Formula & System & Theory & Remark & Peak cross-section of the O K-edge absorption (1st of 2 peaks) [Mb] & Peak cross-section of the O K-edge absorption (2nd of 2 peaks) [Mb] \\
\hline
a-InGaZnO₄ obtained at a quenching rate of 3 K ps⁻¹ & O atom (neighbours Ga at 1.90 Å (which has 4 O), Ga at 1.98 Å (5 O), In at 2.20 Å (5 O), In at 2.23 Å (5 O); 2.24 Å from the defect) at an O vacancy (charge +2; the missing O was bonded to 3 In; nearest metals In at 1.9 Å, In at 2.3 Å, In at 2.3 Å, Ga at 3.0 Å and Ga at 3.5 Å), spectral broadening 1 eV, measured ZnO peak used as the energy calibration standard & r2SCAN with a full core hole & not checked against measurements; a learned potential made the glass & 1.17 & 0.92 \\